* aqueous-phase oxidation of In(OH)2(H2O)-PH2 (a model cluster for InP) with H2O2 at the In-P bond, 3 extra explicit H2O, [etchant] = 1 M, multistep oxidation pathway: PBE0-D3(BJ)/SMD//B3LYP-D4 (remark: this method missed its lab check; includes the metal's uptake of water; the metal may hold too few waters) Gibbs free energy change ΔG on going from the separated reactants to the second TS (In–O bond formation) at 25 °C -304.6 kJ/mol, Gibbs energy of the second intermediate relative to the separated reactants (with the bond whole and a new group other than water on the metal after the oxidant has split, 25 °C) -325.2 kJ/mol, relative Gibbs energy of transition state 3 (In-O formation and 2 H transfers, separated reactants = 0, 25 °C) -288.9 kJ/mol
* monoclinic HfO2 [P21/c], In on Hf's site next to Y on Hf's site, charge -1, spin 1/2, about C1 symmetry, nucleus: In with 7 O at 2.08 to 2.50 Å, part of the defect, 2.5 Å from the atom with the most spin: HSE06 hybrid DFT (remark: this charge is never the stable one; the isotropic part lacks core polarization) indium-115 isotropic HFC constant -117 MHz, ¹¹⁵In dipolar hyperfine coupling T (A∥ = A_iso + 2T) 2.02 MHz
* In-Ga-Zn oxide (amorphous, 1:4:1 metal atomic ratio), Zn atom (bonded to 5 O; to 4 O without the defect; 3.07 Å from the defect) at interstitial H (charge -1; as a hydroxyl; nearest metals Ga at 2.4 Å, Ga at 2.6 Å, Zn at 2.7 Å, Ga at 2.8 Å and In at 3.0 Å): r2SCAN meta-GGA (remark: such values missed their lab check; a learned potential made the glass; it may ionize in a larger cell; metals trap two of the electrons, and in HSE06 such forms are almost never as stable as charge +1) ⁶⁷Zn quadrupolar coupling constant C_Q 39.3 MHz, quadrupolar asymmetry parameter η_Q 0.16
* dimer-reconstructed Ge(100)-(2×1) surface with each dimer atom capped by one I, etch step (*Ge)2(*GeI)GeI + H(g) → Ge-H-Ge, with the radical bridging the two atoms whose bond has parted (H• breaking the Ge-Ge dimer bond), 1.28 nm² surface cell: r2SCAN+rVV10 (remark: its electronic state is in doubt) zero-point energy correction to the reaction energy, from separated reactants to product 0.16 eV
* the gas-phase dissociative ionization e⁻ + Pt(OH)(Me-amd) → Pt(OH)⁺ + Me-amd + 2 e⁻, Me-amd: N,N'-dimethylacetamidinato: PBE0-D3(BJ)//ωB97X-D3(BJ) (remark: not checked against measurements) thermodynamic energy threshold E_thr at 0 K 12.99 eV
* vapor-phase ligand metathesis of NbH3F2 with SiH4 giving NbH4F and SiH3F: r2SCAN-D4//ωB97X-D3(BJ) (remark: not checked against measurements) H(products) − H(reactants) at 298 K 116.1 kJ/mol
* Re interface diffusion at the Mo(110) ∥ TiN(111) CSL interface (Ti termination), 14:13 lattice match, 0.8° rotation, strains of 0.2% and -2.7% in TiN: r2SCAN meta-GGA (remark: this method missed its lab check; an idealized interface) Re_Mo–V_Mo pair migration barrier along [-111] 1.53 eV, Re_Mo–V_Mo pair migration barrier along [1-12] 1.53 eV
* bare (0001)-oriented Ru, band of the skeletal bend at N bonded to two C, Hf and Ru (mixed with the rock of CH3 bonded to N; the higher in wavenumber of 2 such; 2 modes per cell) at the reacting site after the step Hf(NMe2)4 → Hf(NMe2)3* + NMe2*, cell area 1.0 nm²: r2SCAN+rVV10 (remark: not checked against measurements; the product may have lower forms) absolute IR intensity A per cell (E-field perpendicular to the surface) 1.0 km/mol
* quartz-type germanium oxide, B_Ge: r2SCAN with HSE06 band edges + a polaron self-interaction correction (remark: this method missed its lab check on levels) reorganisation energy λ for electron capture by a centre of charge 0 1.88 eV, mean phonon energy ħω for electron capture at q = 0 46 meV, lower-bound estimate of the Huang–Rhys parameter S for electron trapping in charge state 0 41.2, configuration-coordinate crossing-point barrier for electron capture by the 0 charge state 0.14 eV
* tantalum(III) nitride [P-62m, #189], S interstitial migration, host N pushed off its site and replaced by S in the relaxed initial state: r2SCAN+rVV10 on rescaled r2SCAN geometries (remark: not checked against measurements; the small cell strains the interstitial, raising its energy; the small cell strains the saddle, raising its energy; a lower path may have been missed) migration barrier for 3D diffusion without ZPE correction 5.43 eV, E_m for 3D diffusion (incl. r2SCAN ZPE) 5.41 eV
* COOH adsorbed on the Mo(110) surface precovered with 4.5 × 10^14 N(CH3)2/cm², surface cell area 1.12 nm²: rev-vdW-DF2 (remark: the layer rearranges into a higher form than its reference, and a lower one may exist) d_min(O–Mo), adsorbate O to surface Mo 2.15 Å, d_min(C–Mo), adsorbate C to surface Mo 2.13 Å, r_max(O–C), adsorbate-internal bonds 1.37 Å, oxygen–hydrogen bond length in the adsorbate 0.98 Å
* Ta(110) with 0.8 F per nm² on its terrace, etch step *Ta + *F → TaF(g) (the Ta is an adatom, and takes F from the terrace), 1.23 nm² cell: r2SCAN+rVV10 q_Bader(F, reacting atom) at the TS -0.82 e
* perovskite SrHfO3 with 2 Gd for Sr and 1 Sr vacancy in 8 formula units, lowest arrangement found, stress-free, space group Pm, pseudocubic axes a ≤ b ≤ c: DFT-LDA (remark: the same calculation in PBEsol on the r2SCAN+rVV10 structure missed its lab check) optical dielectric constant ε_opt (E ∥ a) 4.43, ion-clamped dielectric constant along b 4.45, high-frequency dielectric constant along c 4.54
* Ge (Fd-3m) with Mg on 1.56% of the Ge sites (6.8×10²⁰ cm⁻³), periodic array of neutral dopants, at the undoped r2SCAN lattice, conduction band edge taken at L: r2SCAN meta-GGA (remark: not checked against measurements) spin-orbit correction to the Fermi level's depth below the valence band maximum of the undoped host with rigid bands at the same hole density 0.092 eV
* zirconium(IV) silicate [I41/amd, #141], P_Si-P_Si, charge +1, spin 1/2, about Cs symmetry, nucleus: O with 1 Si at 1.61 Å and 2 Zr at 2.18 to 2.21 Å, 2.18 Å from the atom with the most spin: r2SCAN on HSE06 geometries (remark: this charge is never the stable one; in a test radical the isotropic part was over 25% off the all-electron value) isotropic ¹⁷O HFCC 2.28 MHz, A_dip(¹⁷O) (A∥ = A_iso + 2A_dip) -1.30 MHz
* oxygen at an interstitial site near the junction of orthorhombic-phase Hf0.5Zr0.5O2(100) and amorphous Al2O3, 4.7 Å into the orthorhombic Hf0.5Zr0.5O2 from interface 2, bonded to 1 Hf + 2 Zr at charge 0, bonded to 2 Hf + 2 Zr at charge -2: HSE06 hybrid DFT (remark: one site in one model; the defect moves or rebonds away from this site) total spin magnetisation in charge state 0 0.00 μB, distance from the O atom to its nearest bonded neighbor, Zr, in the 0 charge state 2.027 Å, IAO charge of the O atom, charge state 0 -0.79 e
* ZrCl4 adsorbed on a β-Si3N4(10-10) surface terminated with 4.5 NH2 nm⁻² and 4.5 NH nm⁻², undissociated, 0.76 molecules/nm²: HSE06-D3//r2SCAN+rVV10 (remark: not checked against measurements) adsorption energy (negative if bound) -2.35 eV
* gallium monophosphide, Ru_Ga, q = +1: r2SCAN meta-GGA (remark: such values missed their lab check, which had only other elements; one k-point can split like atoms by about 0.3 eV) initial-state P 2p BE shift vs. the perfect crystal (avg. of 4 atoms, 2.3 Å from defect center) 0.68 eV, initial-state Ga 2p BE shift vs. the perfect crystal (avg. of 3 atoms, 3.8 Å from defect center) 0.29 eV, initial-state Ga 2p BE shift vs. the perfect crystal (avg. of 8 atoms, 3.9 Å from defect center) 0.28 eV
* the aqueous conversion of [WO2(C3H3O4)2(OH)]⁻ (distorted octahedral, singlet, ligand bound by 3 carboxyl O, protonated at carboxyl O ×2) to [WO(C3H2O4)(C3H3O4)(OH)2]⁻ (octahedral, singlet, ligand bound by 3 carboxyl O, protonated at carboxyl O), balanced by liquid water; ligand, in any protonation state: malonate: r2SCAN-D4/SMD//B3LYP-D4 with no outer waters (remark: not checked against measurements) Gibbs energy change under standard-state conditions at 25 °C -8.3 kJ/mol
* fluorine-passivated α-Al2O3(0001) with 10.2 fluorine atoms per nm², reaction Al* + 3 F* + SiCl4(g) → Al vacancy + AlF2Cl(g) + SiFCl3(g) at a top Al atom (originally bonded to 3 F and 3 O), on a reconstructed surface, cell area 1.37 nm²: r2SCAN+rVV10 (remark: this method missed its lab check on which materials etch; the surface has many rebuilt forms, and lower ones may exist) overall ΔE per removed atom 4.47 eV
* beryllium and zirconium co-doped GaN, rocksalt phase, at 4.17% and 4.17% of the cation sites, respectively, stress-free, Ga44Be2Zr2N48 SQS supercell, one configuration: DFT-LDA (remark: the same calculation in r2SCAN+rVV10 missed its lab check) relative energy (wurtzite phase = 0) 786.5 meV per formula unit
* amorphous indium-zinc oxide (1:3 In:Zn), O atom (bonded to 1 In and 3 Zn at 1.91 to 2.13 Å), pristine, quenched model 6: LAK on r2SCAN geometries (remark: such values missed their lab check; a learned potential made the glass) ¹⁷O quadrupole coupling constant (C_Q) 1.61 MHz
* bare Cu(110), ordered monolayer of the amine C10H6F17N (R-NH2 → RNH2*, R = 1H,1H,2H,2H-perfluorodecyl), 3.72 molecules per nm², 2 per cell: BEEF-vdW on rev-vdW-DF2 geometries (remark: not checked against measurements; a thicker slab binds a little more weakly) reaction energy per molecule relative to the uncoated surface and gas-phase molecules (negative = favorable) -1.48 eV
* gas-phase dissociation CoCp(CO)(NCMe)⁻ (in loosely held pieces) → Co(CO)(NCMe) + Cp⁻, NCMe: acetonitrile: ωB97M-V//ωB97X-D3(BJ) (remark: not checked against measurements; the double hybrid and the other functionals disagree; the ion may have a lower form; spin-contaminated) 0 K dissociation energy 1.88 eV
* Ag [Fm-3m], Ti on Ag's site: optB86b-vdW on r2SCAN geometries (remark: not checked against measurements) heat of solution of Ti from bulk titanium 0.44 eV
* GaF3(01-12) at its fivefold site, reaction GaH* + F* + H2(g) → GaH2* + HF(g) at a top Ga atom (originally bonded to 5 F), 2.01 nm² cell: RPBE//r2SCAN+rVV10 (remark: not checked against measurements; a state may be metastable) reaction energy of the ligand uptake step 1.08 eV
* Nb3Al [Pm-3n], free-standing 1.76 nm thick (100) film, 13 atomic layers, both faces Al/Nb-terminated: RPBE on rescaled r2SCAN geometries (remark: functionals differ widely on its moments) density of states at the Fermi level 1.31 states/(eV atom)
* 4H-carborundum [P63mc, #186], Ru_Si, 4H polytype, charge +1, spin 1/2, on the hexagonal site of Si, about C1 symmetry, nucleus: C with 3 Si at 1.90 to 1.91 Å and 1 Ru at 1.95 Å, 1.95 Å from the atom with the most spin, mean of 3 alike: r2SCAN on HSE06 geometries (remark: sensitive to the k-mesh) atomic spin population (Voronoi partitioning) 0.024 electrons
* a Ga vacancy near the interface of SiO2 on the polar faces of GaN, 0.6 Å into the GaN from interface 1, the Ga face, (0001), of GaN against SiO2, at a site bonded to 3 N + 1 O: r2SCAN meta-GGA (remark: one site in one model; a nearby site is lower; a lower state of another sort isn't counted; includes a wider rearrangement of the stack; the same calculation in HSE06 missed its lab check) effective electron correlation energy, U_eff, of the defect in charge state -2 0.86 eV
* zirconium trialuminide [I4/mmm, #139], H_i-V_Zr, D0_23 structure: LAK + defect scattering theory (remark: not checked against measurements) isotropic average of the dilute-limit defect resistivity per at.% 38.3 μΩ cm per at.%
* amorphous indium-zinc oxide (1:1 In:Zn), In atom (bonded to 6 O; 2.87 Å from the defect) at interstitial H (charge -1; as a hydroxyl; nearest metals In at 2.6 Å, Zn at 2.6 Å, In at 2.6 Å, In at 2.9 Å and Zn at 2.9 Å): r2SCAN meta-GGA (remark: not checked against measurements; a learned potential made the glass; metals trap two of the electrons, and in HSE06 such forms are almost never as stable as charge +1; includes a lasting rearrangement of the glass; without the cell's charged background, about 0.2 eV higher per unit of positive charge; with the core hole its sign may differ) initial-state contribution to the In 1s binding energy shift from the average over In atoms in the defect-free film 0.07 eV, In 1s binding energy shift without final-state effects, relative to the same atom in the absence of the defect 0.17 eV
* an adlayer of HfCp on Si-terminated HfSi(210) (axes b < c < a), 2.14 nm² cell: rev-vdW-DF2 (remark: not checked against measurements) average formation energy per adsorbed species at 0.5 per square nanometre, referred to solid hafnium and the gases CH4 and H2 4.37 eV, average formation energy per adsorbed species at 3.3 per square nanometre, referred to solid hafnium and the gases CH4 and H2 4.23 eV, average formation energy per adsorbed species at 3.7 per square nanometre, referred to solid hafnium and the gases CH4 and H2 4.21 eV, average formation energy per adsorbed species at 4.2 per square nanometre, referred to solid hafnium and the gases CH4 and H2 4.43 eV, average formation energy per adsorbed species at 4.7 per square nanometre, referred to solid hafnium and the gases CH4 and H2 4.61 eV